DFT results

crystal & space group & system & method & remark & result \\
\hline
HZO (HfZrO4) & Pc & La_Hf-Ti_Hf associate, polar orthorhombic phase, Hf and Zr in alternate (001) planes, charge -1, atom: Ti with 7 O at 1.81 to 2.58 Å, part of the defect & PBEsol ΔSCF on r²SCAN geometries & such values missed their lab check, which had only other elements & Ti 2p core-level shift with respect to Ti_Hf in the 0 charge state -0.31 eV \\
amorphous oxide with a metal composition of In:Ga:Zn = 3:2:1 & - & O atom (bonded to 4 In; 3.53 Å from the defect) at an O vacancy (charge 0; the missing O was bonded to 2 In and 1 Ga; nearest metals In at 1.7 Å, In at 1.9 Å, Ga at 2.6 Å, Ga at 3.1 Å and Ga at 3.4 Å) & r2SCAN & not checked against measurements; a learned potential made the glass; with the core hole its sign may differ & initial-state contribution to the O 1s binding energy shift from the average over O atoms in the defect-free film -0.26 eV; initial-state ΔBE(O 1s) vs. the same atom without the defect -0.25 eV \\
molybdenum at the Σ3 (111) coherent twin boundary with a [1-10] tilt axis in fcc iridium & - & substituting for Ir, 1.3 solute atoms per nm² & r2SCAN & - & shortest Mo–Ir interatomic distance 2.70 angstrom; Bader charge on the molybdenum solute 1.23 e; solute-induced expansion normal to the boundary (relative to the clean boundary) 0.00 angstrom \\
carbon (C) & Fd-3m & Be_C-Si_C associate, in its lowest form at each charge & HSE06 & the pair may not be bound & ΔE^f (q = -2, EF = Ev, hydrostatic, ΔV/V0 = -1.5%) 555 meV; ΔE^f (q = -2, EF = Ev, hydrostatic, ΔV/V0 = +1.5%) -548 meV; E_f(ε) − E_f(0) for charge state q = -2 with EF at the VBM, biaxial strain ε = -2% in the (001) plane, most favorable orientation 1008 meV; E_f(ε) − E_f(0) for charge state q = -2 with EF at the VBM, biaxial strain ε = +2% in the (001) plane, most favorable orientation -1795 meV; change in defect formation energy at -1% strain under uniaxial stress along [110] for charge state -2, most favorable orientation, Fermi level at the VBM 206 meV; change in defect formation energy at +1% strain under uniaxial stress along [110] for charge state -2, most favorable orientation, Fermi level at the VBM -455 meV \\
adsorbed W monomer on a pseudomorphic Ru double layer on Rh(111) & - & - & PBEsol & the same calculation in r2SCAN+rVV10 missed its lab check on metal adatoms; the added element's arrangement is assumed & E_ads (vs. isolated atom, negative = bound) -7.434 eV \\
non-crystalline In-Ga oxide of metal composition In:Ga = 1:2 & - & In atom (bonded to 6 O; 3.36 Å from the defect) at interstitial H (charge -1; as H on metal; nearest metals In at 1.8 Å, Ga at 1.9 Å, Ga at 2.6 Å, In at 2.7 Å and Ga at 3.2 Å) & r2SCAN & such values missed their lab check, which had only other elements; a learned potential made the glass; usually not the lowest form at this charge & quadrupole coupling constant C_Q of ¹¹⁵In -236 MHz; electric field gradient asymmetry parameter 0.83 \\
amorphous In-Ga-Zn oxide (In:Ga:Zn = 2:1:3) & - & Ga atom (bonded to 4 O; 3.62 Å from the defect) at interstitial H (charge +1; as a hydroxyl; nearest metals In at 2.5 Å, In at 2.7 Å, In at 2.8 Å, Zn at 2.9 Å and Zn at 3.1 Å) & HSE06 on r²SCAN geometries & such values missed their lab check; a learned potential made the glass & ⁷¹Ga C_Q 12.9 MHz \\
amorphous In-Ga oxide (In:Ga = 1:5) & - & Ga atom (bonded to 5 O; 3.79 Å from the defect) at an O vacancy holding one H (charge -1; as H on metal; the missing O was bonded to 1 In and 2 Ga; nearest metals Ga at 1.6 Å, Ga at 2.0 Å, In at 2.2 Å, Ga at 3.3 Å and Ga at 3.3 Å) & r2SCAN & such values missed their lab check; a learned potential made the glass; metals trap two of the electrons, and in HSE06 such forms are almost never as stable as charge +1 & ⁷¹Ga C_Q 16.6 MHz; electric field gradient asymmetry parameter 0.70 \\